First-principles data

AlHfBi (P4/nmm) by hybrid DFT (HSE06) → energy of formation -0.20 eV/atom
La-Sc-Ni-Ga compound LaScNi2Ga2 (P-3m1), on the lattice of LaScNi2Sn2 by SCAN (remark: doubtful: a control may not isolate what it is meant to, or may not be quite as described) → density of states within about 0.2 eV of the Fermi level 0.637 states/eV per atom